Computed values

ordered Hf0.5Zr0.5O2 in No. 7, vacancy-La pair (V_O–La_Zr), polar orthorhombic phase, Hf and Zr in alternate (001) planes, charge 0, spin 1/2, on the O site with 1 Hf and 2 Zr at a mean 2.11 Å, about C1 symmetry, nucleus: La with 7 O at 2.30 to 2.81 Å, part of the defect, 3.71 Å from the atom with the most spin
functional: DD-PBE0 on HSE06 geometries
remark: the isotropic part lacks core polarization
isotropic ¹³⁹La hyperfine coupling a: 373 MHz
axial ¹³⁹La hyperfine coupling b (A∥ = a + 2b): 43.2 MHz

hexagonal La2O3 in No. 164, Mn atom occupying a La lattice site, charge 0, spin 2, about C1 symmetry, nucleus: La with 7 O at 2.34 to 2.98 Å, 3.91 Å from the atom with the most spin
functional: r²SCAN on HSE06 geometries
remark: hardly checked against measurements for such a metal; the isotropic part lacks core polarization
isotropic ¹³⁹La hyperfine coupling a: 4.35 MHz
axial ¹³⁹La hyperfine coupling b (A∥ = a + 2b): 0.37 MHz